At the LDA level, Ti2Si3 (space group P6_3/mmc) shows a density of states within about 0.4 eV of the Fermi level of 0.574 states/eV per atom. At the r²SCAN level, H_i[0] in PdPtSb2 (space group P-3m1) (periodic cell with 36 atoms) shows a density of states within about 0.4 eV of the Fermi level of 0.456 states/eV per atom. At the HSEsol level, MnPd2Ga (space group P4/mmm) shows a density of states within about 0.4 eV of the Fermi level of 0.344 states/eV per atom, a spin polarisation near the Fermi level of -15.42 % and a largest spin moment on one atom of 4.424 μB. According to OFR2, Ti2Ga (space group I4/mmm) has a density of states within about 0.4 eV of the Fermi level of 0.724 states/eV per atom.